{"formula": "pristine tungsten (110) substrate", "case": "surface W atom (bonded to H and 10 W, and to C and Al of the adsorbate; 0.1 Å above the adsorbate-free surface's top heavy atom) beside reacted AlEt3 (split into C2H5Al (on W) and 2 × C2H5 (on W)), surface concentration Γ = 0.88 nm⁻²", "xc": "r²SCAN+rVV10", "remark": "other products may be lower", "length of the W–H bond [Å]": 2.05, "shortest W-W bond distance [Å]": 2.69, "maximum bond distance r_max(W–W) [Å]": 3.22, "W–C bond length to the adsorbate [Å]": 2.32, "W–Al bond length to the adsorbate [Å]": 2.96}